Simulation summary

With LAK, we obtain for delta-chromium metal a near-Fermi-level density of states (DOS, window half-width ≈ 0.4 eV) of 0.646 states/eV per atom. With PBEsol, we obtain for tin replacing aluminum (Sn(Al)) (site 2 of 2) in D022 vanadium trialuminide (1/27 substitution) (remark: doubtful: the average over energy may be far from the value at the Fermi level itself, and can even change the other way) a near-Fermi-level density of states (DOS, window half-width ≈ 0.4 eV) of 0.330 states/eV per atom. With r2SCAN, we obtain for bismuth replacing tin (Bi(Sn)) in Ag6InSn (P-6m2) (1/6 substitution) a near-Fermi-level density of states (DOS, window half-width ≈ 0.4 eV) of 0.279 states/eV per atom. With r2SCAN, we obtain for silicon replacing titanium (Si(Ti)) in δ′-dititanium nitride (x_Si = 5%) a near-Fermi-level density of states (DOS, window half-width ≈ 0.4 eV) of 0.470 states/eV per atom. Calculations on infinite-layer SrCuO2 (P4/mmm) with PBEsol yield a near-Fermi-level density of states (DOS, window half-width ≈ 0.4 eV) of 0.212 states/eV per atom. With r2SCAN, we obtain for silicon replacing iron (Si(Fe)) in L12 Fe3Ga (1/24 substitution) a near-Fermi-level density of states (DOS, window half-width ≈ 0.4 eV) of 0.495 states/eV per atom, an electron spin polarization in an energy window around E_F of -29.99 %, a total spin moment m_s of the cell of 56.43 Bohr magnetons and a largest local magnetic moment (spin contribution) of 2.692 Bohr magnetons. With vdW-DF3-opt2, we obtain for ScZr2Co (Pnma) a near-Fermi-level density of states (DOS, window half-width ≈ 0.4 eV) of 1.122 states/eV per atom. Calculations on tellurium replacing selenium (Te(Se)) in NaCl-type scandium monoselenide (1/16 substitution) with PBEsol yield a near-Fermi-level density of states (DOS, window half-width ≈ 0.4 eV) of 0.614 states/eV per atom.